First-principles data

Sc3WB7 [Cmcm] by r²SCAN → CIE L* 72, CIELAB a* (+ red, − green) 1, color parameter b* 0.00, C* 1
MgPdAu4 [C2/m] by r²SCAN → CIE L* 80, CIELAB a* (+ red, − green) 4, color parameter b* 6, C* 7
ThTa2O7 [C2/m] by r²SCAN → me* 0.94 m_e
Y2Ni3IrSi4 [P-4m2] by r²SCAN → Si 3p orbital occupancy per atom 3.0, occupied Si 3p band center relative to the Fermi level -3.97 eV
Rb3TmNb2O8 [P-3m1] by r²SCAN → ΔE(VB1–VB2) 0.00 eV
CrNpF6 [R-3] by r2SCAN+U → electron eff. mass (ab plane) 2.5 m_e, electron effective mass along c 2.4 m_e
Sr3B6O11F2 [P2_1] by r²SCAN → average atomic basin volume of strontium from Bader analysis 17.1 Å^3, average atomic basin volume of boron from Bader analysis 1.3 Å^3, average atomic basin volume of oxygen from Bader analysis 13.5 Å^3, average atomic basin volume of fluorine from Bader analysis 17.6 Å^3
Nb3Rh3Ir2 [Pmmm] by r²SCAN → resistivity–mean free path product along the worst axis 14.6 ×10⁻¹⁶ Ω m²
LaPt2In3 [P6/mmm] by r²SCAN → resistivity–mean free path product along the worst axis 14.0 ×10⁻¹⁶ Ω m²
TaNb4Ir5 [P4/mmm] by r²SCAN → calculated fundamental gap including spin–orbit effects 0.00 eV
Ba4Ag [Fdd2] by r²SCAN → Ba 5p orbital occupancy per atom 6.0, occupied Ba 5p band center relative to the Fermi level -14.68 eV, Ag 4d orbital occupancy per atom 9.9, occupied Ag 4d band center relative to the Fermi level -5.13 eV
Ca2Mn2O7 [P-1] by HSE → calculated VBM–CBM gap 3.09 eV